Simulation summary

ZrTi₃Cu₂(101) surface (#99), Cu-terminated, with Cu and ZrTi beneath and, on the other side, terminated by 2 Ti, with ZrTi beneath
functional: r²SCAN
surface energy averaged over both terminations: 2.21 J/m^2
mean surface stress (fxx + fyy)/2 (tension positive): 2.1 N/m

La₅Ir₄Sn₁₀(210) surface (#127), terminated by Sn (out of LaSn), with LaIrSn (out of LaIr₂Sn₂) and LaSn beneath and, on the other side, terminated by IrSn (out of LaIr₂Sn₂), with La (out of LaSn) and LaSn₂ beneath
functional: r²SCAN
surface energy averaged over both terminations: 1.15 J/m^2
mean surface stress (fxx + fyy)/2 (tension positive): 0.6 N/m

Sc₂CoIn(001) surface (#123), In-terminated, with Sc beneath and, on the other side, Sc-terminated, with Co beneath
functional: r²SCAN
surface energy averaged over both terminations: 1.36 J/m^2
mean surface stress (fxx + fyy)/2 (tension positive): 1.8 N/m

Y3PdPt2In3 (P-62m), (10-10) surface, ending in YPdIn over In and, on the other side, ending in In over Pt
functional: r²SCAN
surface energy averaged over both terminations: 1.35 J/m^2
mean surface stress (fxx + fyy)/2 (tension positive): 1.1 N/m